Simulation summary

We ran PBEsol on HSE06 geometries on C on Ge's site next to N on Ge's site in diamond-cubic Ge [Fd-3m] (at the measured lattice, charge -2, spin 1/2, about C1 symmetry, nucleus: Ge with 3 Ge at 2.49 to 2.54 Å, 3.22 Å from the atom with the most spin) (remark: probably depends on the cell's size; rough, as it's sensitive to the k-mesh; the isotropic part lacks core polarization) and found that its ⁷³Ge isotropic HF parameter a is -105 MHz and its anisotropic ⁷³Ge hyperfine coupling constant b (A∥ = a + 2b) is -3.69 MHz.
We ran PBEsol on HSE06 geometries on Al(Ge)–Al(Ge) in rutile GeO2 [P4_2/mnm] (charge 0, spin 1, about Cs symmetry, nucleus: Ge with 6 O at 1.83 to 1.97 Å, 1.97 Å from the atom with the most spin) (remark: not a gapped ground state in this method; the isotropic part lacks core polarization) and found that its ⁷³Ge isotropic HF parameter a is 4.79 MHz and its anisotropic ⁷³Ge hyperfine coupling constant b (A∥ = a + 2b) is 0.11 MHz.